First-principles data

Q: What does HSE give for the C_O-H complex near the amorphous Al2O3/bixbyite In2O3(001) interface (at a depth of 0.4 Å in amorphous Al2O3 from interface 1) (remark: one site in one model; a metastable level; the passivant doesn't stay bonded at the defect; includes a wider rearrangement of the stack; an unsure charge correction; its depth differs with its charge; this method missed its lab check)?
A: The transition level above valence band of bixbyite In2O3 (+6/+5) is 0.76 eV.

Task: estimate the HSE06 ΔSCF on r2SCAN+rVV10 geometries result for an O atom (in C8H23OSb2Si2; bonded to C and Sb; accepting an H bond from O) of the adsorbed product of the step O-Sb(OEt)2* + Sb(SiMe3)3 → O-Sb(OEt)(Sb(SiMe3)2)* + SiMe3(OEt) (earlier: Sb(OEt)3 binds at O-H and loses OEt as EtOH) on hydroxylated α-cristobalite SiO2(101) (single silanols, 4.9 OH/nm²) (adsorption density 0.61 nm⁻²) (remark: not checked against measurements; the product may have lower forms; less sure, as electrons probably drifted into a level that the hole pulls down).
Answer: core-level O 1s binding-energy shift (relative to O bonded to C and Sb in gaseous Sb(OEt)3) 0.11 eV